compound  case  theory  remark  result
the reaction CuCl* + Si(CH3)3* → Cu* + SiCl(CH3)3* on Cu(111)  -  harmonic transition-state theory on rev-vdW-DF2  this method missed its lab check on barriers; the path's real top is probably higher; only an estimate, as no saddle converged  log₁₀(k1/s⁻¹), forward step, per site with θ = 1 for each adsorbed reactant, T = 200 °C -5.1; log₁₀(k1/s⁻¹), forward step, per site with θ = 1 for each adsorbed reactant, T = 300 °C -2.1; log₁₀(k1/s⁻¹), forward step, per site with θ = 1 for each adsorbed reactant, T = 400 °C 0.0; log10 of the reverse reaction rate per site in s⁻¹ at unit coverages and 300 °C -0.8
SiH4(ads) → SiH3(ads) + H(ads) on Si-terminated PtSi(011), axes b < a < c, at an F precoverage of 10.1 nm⁻²  1.58 nm² cell  harmonic transition-state theory on r2SCAN+rVV10//rev-vdW-DF2  the same calculation in rev-vdW-DF2 missed its lab check on clean surfaces' barriers; the surface itself rearranges; the layer rearranges into a lower form than its reference; an adsorbed state may be short-lived; it may split as it lands; the layer has a lower arrangement that the search missed; counts from the reactant's rearranged layer; the top may be too high, as its layer is in a higher form than the reactant's; may include a further rebuilding of the surface; the barrier may be too low, as DFT didn't follow the whole path  decadic logarithm of the forward rate coefficient in s⁻¹ at 200 °C 1.5; decadic logarithm of the forward rate coefficient in s⁻¹ at 300 °C 3.0; decadic logarithm of the forward rate coefficient in s⁻¹ at 400 °C 4.0
the reaction Cu(P(CH3)3)(Cp)* → Cu(cyclo[CCHCHCHCH])(P(CH3)3)* + H* on Al-terminated θ-CuAl2(001) precovered with 6.0 C2H5 per nm²  1.83 nm² cell  harmonic transition-state theory on r2SCAN+rVV10//rev-vdW-DF2  the same calculation in rev-vdW-DF2 missed its lab check on clean surfaces' barriers; the surface itself rearranges; it may split as it lands; the barrier may be too high, as the path starts above the reactants' lowest state; the layer rearranges into a higher form than its reference, and a lower one may exist; the search may have missed a lower arrangement of the layer; may be too fast, as any rise to the separated fragments isn't counted  decadic logarithm of the forward rate coefficient in s⁻¹ at 200 °C -15.0; decadic logarithm of the forward rate coefficient in s⁻¹ at 300 °C -10.3; decadic logarithm of the forward rate coefficient in s⁻¹ at 400 °C -7.0
reaction MoF5* + SiCl3* → MoF4* + SiCl3F* on the Si-terminated Mo5Si3(110) surface  -  harmonic transition-state theory on optB88-vdW//rev-vdW-DF2  the same calculation in rev-vdW-DF2 missed its lab check on barriers; a much lower path may exist; further bonds break past the saddle  log₁₀(k1/s⁻¹), forward step, per site with θ = 1 for each adsorbed reactant, T = 200 °C -3.3; log₁₀(k1/s⁻¹), forward step, per site with θ = 1 for each adsorbed reactant, T = 300 °C -0.4; log₁₀(k1/s⁻¹), forward step, per site with θ = 1 for each adsorbed reactant, T = 400 °C 1.6; log10 of the reverse reaction rate per site in s⁻¹ at unit coverages and 300 °C 2.4
reaction SiN(CH3)2* → N(CH3)2* + Si* on Mo/Si-terminated tetragonal MoSi2(110)  -  harmonic transition-state theory on r2SCAN+rVV10//rev-vdW-DF2  the same calculation in rev-vdW-DF2 missed its lab check on barriers  decadic logarithm of the forward rate coefficient in s⁻¹ at 200 °C 6.2; decadic logarithm of the forward rate coefficient in s⁻¹ at 300 °C 7.4; decadic logarithm of the forward rate coefficient in s⁻¹ at 400 °C 8.3; log10 of the reverse reaction rate per site in s⁻¹ at unit coverages and 300 °C 6.2
bond cleavage in N2H4* to yield NH2NH* and H* on Ru(10-15) with an acetylacetonate adlayer of 1.8 ligands nm⁻²  1.69 nm² cell, acac: acetylacetonate  harmonic transition-state theory on optB88-vdW//rev-vdW-DF2  the same calculation in rev-vdW-DF2 missed its lab check on clean surfaces' barriers  decadic logarithm of the forward rate coefficient in s⁻¹ at 200 °C 5.3; decadic logarithm of the forward rate coefficient in s⁻¹ at 300 °C 6.6; decadic logarithm of the forward rate coefficient in s⁻¹ at 400 °C 7.6; log10 of the reverse reaction rate per site in s⁻¹ at unit coverages and 300 °C 4.8
SiHCl3* dissociation into SiHCl2* and Cl* on Si-terminated C54 TiSi2(111) with 8.8 Si adatoms per nm²  1.36 nm² cell  harmonic transition-state theory on r2SCAN+rVV10//rev-vdW-DF2  the same calculation in rev-vdW-DF2 missed its lab check on clean surfaces' barriers  decadic logarithm of the forward rate coefficient in s⁻¹ at 200 °C 2.8; decadic logarithm of the forward rate coefficient in s⁻¹ at 300 °C 4.4; decadic logarithm of the forward rate coefficient in s⁻¹ at 400 °C 5.6; log10 of the reverse reaction rate per site in s⁻¹ at unit coverages and 300 °C -0.4; log10 of the reactive sticking coefficient at 300 °C -8.6
surface reaction CH2NC* → CH2* + CN* on η2 CuAl(001) (Al/Cu termination, b < c < a setting)  -  harmonic transition-state theory on rev-vdW-DF2  this method missed its lab check on barriers  decadic logarithm of the forward rate coefficient in s⁻¹ at 200 °C 2.0; decadic logarithm of the forward rate coefficient in s⁻¹ at 300 °C 4.1; decadic logarithm of the forward rate coefficient in s⁻¹ at 400 °C 5.7; log10 of the reverse reaction rate per site in s⁻¹ at unit coverages and 300 °C -2.8
Ta(NH2)I5* → Ta(NH2)I4* + I* on the N-terminated ε-TaN(10-11) surface  -  harmonic transition-state theory on rev-vdW-DF2  this method missed its lab check on barriers; no saddle, as the path falls straight to the products  decadic logarithm of the forward rate coefficient in s⁻¹ at 200 °C 11.9; decadic logarithm of the forward rate coefficient in s⁻¹ at 300 °C 12.0; decadic logarithm of the forward rate coefficient in s⁻¹ at 400 °C 12.0; log10 of the reverse reaction rate per site in s⁻¹ at unit coverages and 300 °C -19.3
reaction Ru(acac)2(CO)2* → Ru(acac)2(CO)* + CO* on Al-terminated RuAl(100) precovered with 1.9 acac per nm²  1.61 nm² cell, acac: acetylacetonate  harmonic transition-state theory on RPBE//rev-vdW-DF2  an adsorbed state may be short-lived; may be too fast, as any rise to the separated fragments isn't counted  decadic logarithm of the forward rate coefficient in s⁻¹ at 200 °C -1.4; decadic logarithm of the forward rate coefficient in s⁻¹ at 300 °C 1.0; decadic logarithm of the forward rate coefficient in s⁻¹ at 400 °C 2.8
AlH(CH3)* dissociation to Al(CH3)* + H* on the (110) face of Al-terminated D0₂₃ (ZrAl3-type) ZrAl3  -  harmonic transition-state theory on r2SCAN+rVV10//rev-vdW-DF2  the same calculation in rev-vdW-DF2 missed its lab check on barriers  decadic logarithm of the forward rate coefficient in s⁻¹ at 200 °C 10.9; decadic logarithm of the forward rate coefficient in s⁻¹ at 300 °C 11.4; decadic logarithm of the forward rate coefficient in s⁻¹ at 400 °C 11.8; log10 of the reverse reaction rate per site in s⁻¹ at unit coverages and 300 °C 11.0
decomposition of Al(CH3)2Cl* to Al(CH3)Cl* + CH3* on Cp-covered Al/Ni-terminated NiAl(110) at 3.7 Cp/nm²  1.64 nm² cell  harmonic transition-state theory on r2SCAN+rVV10//rev-vdW-DF2  the same calculation in rev-vdW-DF2 missed its lab check on clean surfaces' barriers; may be too fast, as any rise to the separated fragments isn't counted  decadic logarithm of the forward rate coefficient in s⁻¹ at 200 °C -0.9; decadic logarithm of the forward rate coefficient in s⁻¹ at 300 °C 1.1; decadic logarithm of the forward rate coefficient in s⁻¹ at 400 °C 2.5; log10 of the unblocked reaction probability per gas-surface encounter at 300 °C (no blocking by the layer) -9.8